Computed values

CsSrSmBr6 in P-31c by r²SCAN+rVV10 => energy separation ΔE to the next valence band 0.00 eV
Ba4PbZr3O12 in Im-3m by r²SCAN => energy separation ΔE to the next valence band 0.00 eV
strontium zirconium trioxide (SrZrO3) in R-3c by r²SCAN => energy separation ΔE to the next valence band 0.10 eV
NaBi3O2(AsO4)2 in P1 by r²SCAN => energy separation ΔE to the next valence band 0.28 eV
TlIn2GaCl4 in P2/m by r²SCAN+rVV10 => energy separation ΔE to the next valence band 0.21 eV
Cs2Rb3Cl5 in C2/m by r²SCAN+rVV10 => energy separation ΔE to the next valence band 0.00 eV
La2WTe6O18 in P3c1 by r²SCAN+rVV10 => energy separation ΔE to the next valence band 0.00 eV
K3I2Br in P-3m1 by r²SCAN+rVV10 => energy separation ΔE to the next valence band 0.00 eV